BaFe2LaO5 (P4/mmm) by r2SCAN meta-GGA => E_f -2.54 eV/atom
O4Sr2Tc (I4/mmm) by r2SCAN meta-GGA => E_f -2.62 eV/atom
MnAl (Pnma) by r2SCAN meta-GGA => E_f -0.28 eV/atom; vs experimental value: MnAl (phase not stated): formation enthalpy = -43.4 kJ/mol, or -0.225 eV/atom
Ca4Mn4Si3C (P4mm) by r2SCAN meta-GGA => E_f -0.33 eV/atom
BeCo4Mn2Si (P4/mmm) by r2SCAN meta-GGA => E_f -0.28 eV/atom
YZnAsO (P63mc) by r2SCAN meta-GGA => E_f -1.93 eV/atom
CaMgMn2Si2 (P4mm) by r2SCAN meta-GGA => E_f -0.37 eV/atom
GeMn2Ni3 (I4/mmm) by r2SCAN meta-GGA => E_f -0.28 eV/atom